First-principles data

## oxidation of the Si-Ge bond in the SiGe cluster model SiH$_{2}$(OH)-Ge(GeH$_{3}$)$_{3}$ by aqueous peracetic acid, 1 M etchant, +3 explicit H2O, multi-step oxidation
ωB97M-V/C-PCM//B3LYP-D4 results
remark: this method missed its lab check; ωB97M-V's barriers for Ge and SiGe are far above those from measured etch rates
Gibbs energy of activation at 25 °C taken as the largest increase from the reactants or any preceding minimum: 90.6 kJ/mol
log10 of the reaction rate per bond in 1/s from the Eyring equation at 25 °C with 1 M etchant: -3.1

## the gas-phase ion-pair formation e⁻ + Ir(MeCp) → Ir⁻ + MeCp⁺ + e⁻
CCSD(T)//ωB97X-D3(BJ) results
remark: not checked against measurements; a ground state's spin is unsure
0 K thermochemical limit for the reaction: 9.44 eV

## SiClN(C(CH$_{3}$)(NCH(CH$_{3}$)$_{2}$))(CH(CH$_{3}$)$_{2}$)* → SiN(C(CH$_{3}$)(NCH(CH$_{3}$)$_{2}$))(CH(CH$_{3}$)$_{2}$)* + Cl* on Si-terminated CoSi$_{2}$(111)
harmonic transition-state theory on RPBE//rev-vdW-DF2 results
remark: the saddle is mainly another motion than the bond's breaking
decadic logarithm of the forward rate coefficient in s⁻¹ at 200 °C: 4.4
decadic logarithm of the forward rate coefficient in s⁻¹ at 300 °C: 5.8
decadic logarithm of the forward rate coefficient in s⁻¹ at 400 °C: 6.8
log10 of the reverse rate coefficient in s⁻¹ per surface site at 300 °C, for unit coverages of the reacting species: 1.6

## the gas-phase dissociative electron attachment e⁻ + PH2(tBu) → PH2 + tBu⁻
r2SCAN-D4//ωB97X-D3(BJ) results
remark: not checked against measurements
0 K thermochemical limit for the reaction: 2.64 eV

## one Hf atom on a substrate-free 1H-MoSe$_{2}$ single layer with an isolated Se vacancy in the upper atomic plane of Se
rev-vdW-DF2 on r2SCAN+rVV10 geometries results
remark: the same calculation in r2SCAN+rVV10 missed its lab check; the highest hop lies on one face, not in the crossing
E$_{TS}$ (through-sheet penetration, free atom = 0): -2.40 eV
energy difference between the penetration transition state and an adatom on the pristine sheet, positive if the transition state is higher: -0.29 eV

## bare Ru(0001), reaction [C2H5S]* + HfCl4 → Cl* + [C2H5S]HfCl3 at a full inhibitor layer of ethanethiol (bound by EtSH → C2H5S* + ½ H2; 6.3 per nm²), 1.57 nm² cell, gas at 10 Pa
transition-state theory on optB88-vdW//r2SCAN+rVV10 results
remark: not checked against measurements; from a constrained structure, not a true saddle; with estimated vibrations
common logarithm of the net per-site reaction rate in s⁻¹ at 150 °C, competition from other reactions ignored: -16.6
common logarithm of the net per-site reaction rate in s⁻¹ at 250 °C, competition from other reactions ignored: -13.6
common logarithm of the net per-site reaction rate in s⁻¹ at 350 °C, competition from other reactions ignored: -11.5

## amorphous Al$_{2}$O$_{3}$ surface with an OH density of 7.2 nm⁻², reaction O-H* + MoCl5 → O-MoCl4* + HCl at a full inhibitor layer of iodoethane (bound by EtI + H* → C2H5* + HI; 4.5 per nm²), less one molecule per cell,, supercell area 1.11 nm², p$_{gas}$ = 10 Pa
transition-state theory on r2SCAN+rVV10 results
remark: not checked against measurements; one patch of a glass that a learned potential made; the slab has a lower form; with estimated vibrations
common logarithm of the net per-site reaction rate in s⁻¹ at 250 °C, competition from other reactions ignored: -0.2
common logarithm of the net per-site reaction rate in s⁻¹ at 400 °C, competition from other reactions ignored: -0.5
common logarithm of the net per-site reaction rate in s⁻¹ at 550 °C, competition from other reactions ignored: -0.5

## oxygen vacancy (V_O) in amorphous indium gallium oxide with In:Ga = 1:2, independent structural model 3 with 180 atoms
HSE06 + transition-state theory with r2SCAN prefactors results
remark: a learned potential made the glass; not checked against measurements
log D (base 10, D in cm²/s) at 100 °C with E$_{F}$ pinned at the CBM and trapping in the 0 charge state: -14.7
log D (base 10, D in cm²/s) at 200 °C with E$_{F}$ pinned at the CBM and trapping in the 0 charge state: -11.7
log D (base 10, D in cm²/s) at 300 °C with E$_{F}$ pinned at the CBM and trapping in the 0 charge state: -9.9
log D (base 10, D in cm²/s) at 400 °C with E$_{F}$ pinned at the CBM and trapping in the 0 charge state: -8.7

## gallium- and lanthanum-codoped wurtzite AlN, with 16.7% and 16.7% of cation sites occupied, respectively, unstressed single-domain crystal, disorder represented by a single Al$_{32}$Ga$_{8}$La$_{8}$N$_{48}$ quasirandom cell
r2SCAN+rVV10 results
clamped-ion piezoelectric constant e33: -0.67 C/m²
e33 (internal-strain contribution): 1.84 C/m²
C33 (clamped-ion): 396 GPa

## gas-phase ion-pair dissociation e⁻ + CoCl$_{2}$Br → CoCl$_{2}$⁺ + Br⁻ + e⁻
r2SCAN-D4//ωB97X-D3(BJ) results
remark: not checked against measurements
0 K thermochemical limit for the reaction: 8.66 eV

## EtOH adsorbed on bare Rh(111), coverage 1.01 per nm², intact
r2SCAN+rVV10 results
surface deformation energy: 0.04 eV
deformation energy of the adsorbate: 0.03 eV
interaction energy between the distorted adsorbate and distorted surface: -1.01 eV
nonlocal vdW term of the adsorption energy: -0.34 eV

## reaction H2* + F* → HF* + H* on Si-terminated hexagonal MoSi2(10-11)
r2SCAN+rVV10//rev-vdW-DF2 results
remark: the same calculation in rev-vdW-DF2 missed its lab check; DFT didn't follow the whole path
activation energy E$_{a}$ (reference: reactants adsorbed separately): 1.32 eV

## α-quartz silicon dioxide (P3$_{2}$21), substitutional magnesium impurity at the silicon site, total magnetic moment 1 μB for q = +1 and 0 μB for q = 0
HISS results
remark: it has rearranged away from the named sites; the same atoms are lower as another defect; this method missed its lab check
(+/0) level relative to the valence band maximum: 1.85 eV
(+/0) level's depth below the conduction band minimum: 7.12 eV

## an O vacancy holding one H in amorphous In-Zn oxide (In:Zn = 1:3), mean over sites, Fermi level at the conduction band minimum, against ½O2 and ½H2
r2SCAN meta-GGA results
remark: a learned potential made the glass; not checked against measurements; some of its traps are shallow in r2SCAN, and may ionise in a larger cell
ΔE$_{f}$ (charge -1): 5.21 eV

## gaseous Mo(NtBu)2⁻, anion of: bis(tert-butylimido)molybdenum
ωB97M-V//ωB97X-D3(BJ) results
ground-state spin multiplicity (2S + 1): 4

## gas-phase dissociative ionization e⁻ + GeH2(NMe2)2 → GeH(NMe2)2⁺ + H + 2 e⁻
ωB97M-V//ωB97X-D3(BJ) results
remark: not checked against measurements
0 K thermochemical limit for the reaction: 9.25 eV